{"formula": "KRb3SeSO6", "sg": "P3m1", "xc": "DFT-PBEsol", "remark": "doubtful", "effective mass of electrons [m₀]": 2.43}